Simulation summary

Crystal; Space group; System; Theory; Remark; Result
Si3CGe2; I-4m2; (100) slab, 9.1 Å film; PBE; -; DOS within ~0.2 eV of E_F 0.257 states/eV per atom
Hf2PtCu; P4/mmm; (110) slab, 9.4 Å film; r2SCAN; -; DOS within ~0.2 eV of E_F 0.866 states/eV per atom
MgZnSe2; P4/mmm; -; PBE; doubtful; DOS within ~0.2 eV of E_F 0.139 states/eV per atom
Ag; R-3m; (10-11) slab, 4.9 Å film; r2SCAN; -; DOS within ~0.2 eV of E_F 0.294 states/eV per atom
TiTaGe2Si2; C2; (100) slab, 8.5 Å film; rev-vdW-DF2; -; DOS within ~0.2 eV of E_F 0.513 states/eV per atom
α-ZrSi; Pnma; (100) slab, 6.9 Å film; PBEsol; -; DOS within ~0.2 eV of E_F 0.558 states/eV per atom
Ni2CuSn; Ama2; (100) slab, 6.5 Å film; RPBE; -; DOS within ~0.2 eV of E_F 0.728 states/eV per atom
VCoSi; Pnma; (100) surface, 5.9 Å film; PBEsol; doubtful; DOS within ~0.2 eV of E_F 0.796 states/eV per atom
CuAl3; P-3m1; (10-10) surface, 4.8 Å film; PBEsol; doubtful; DOS within ~0.2 eV of E_F 0.212 states/eV per atom
NiAs-type SnCu; -; -; rev-vdW-DF2; -; "DOS within ~0.2 eV of E_F 0.331 states/eV per atom; average Fermi velocity 11.12 10⁵ m/s"
rock-salt InP; Fm-3m; -; rSCAN; -; "DOS within ~0.2 eV of E_F 0.483 states/eV per atom; average Fermi velocity 7.109 10⁵ m/s"
HfNi2Si2; I4/mmm; -; RPBE; -; DOS within ~0.2 eV of E_F 0.527 states/eV per atom